Computed values

According to HSE, the (101) surface of Sc8InS4 (space group I4/m) (slab thickness = 3.4 Å) has a density of states within about 0.2 eV of the Fermi level of 0.514 states/eV per atom.